DFT results

We ran DFT (r2SCAN) on the (0001) Ti5As3 surface (P63/mcm) and found that its surface energy per unit area is 1.36 J/m^2.
We ran DFT (r2SCAN) on ScZr3N4 (C2/m) and found that its magnetic moment per atom is 0.00 μB/atom.
We ran DFT (r2SCAN) on the (041) V2RuB2 surface (Cmmm) and found that its surface energy per unit area is 3.20 J/m^2.
When Fe2Ni3 (P4/mmm) is calculated with DFT (r2SCAN), the E_form is -0.11 eV/atom.
In experiments on MoF3 (R-3c), the density is 4.64 g/cm³ (hexagonal, 298 K). When MoF3 (molybdenum trifluoride) (R-3c) is calculated with hybrid DFT (HSE06), the computed smallest direct band-gap energy Eg,dir is 4.09 eV, the mass density is 4.05 g/cm3 and the decomposition energy (negative if stable) is -154 meV atom⁻¹.
We ran r²SCAN+U on CrNb3O6 (P1) and found that its E_form is -2.46 eV/atom.
When Gd3CuO6 (P-1) is calculated with DFT (r2SCAN), the energy lowering from the most stable collinear to a spiral spin structure is 0.0 meV per magnetic atom, the canting angle from collinear alignment of the spin spiral's closest spins that rotate relative to each other is 0.00 deg and the spin rotation per unit length along the spiral propagation direction is 0 ° per nm.
When CaBe2P2 (P-3m1) is calculated with LAK, the mean atomic volume is 16.1 Å3/atom.
When CuZn2AlSe4 (Pmn21) is calculated with DFT (r2SCAN), the bulk elastic modulus is 68 GPa.
We ran r²SCAN+rVV10 on the (011) surface of Y2SeS2 (Immm) and found that its valence band maximum below the vacuum level is 6.21 eV.
We ran r²SCAN, of the electrons alone, at long wavelengths on ilmenite-type CuVO3 (R-3) and found that its refractive index (RI) is 4.254 and its linear birefringence is 0.567.
When Ti3CSb (Imma) is calculated with DFT (r2SCAN), the shear modulus of elasticity is 67 GPa and the Young's modulus is 176 GPa.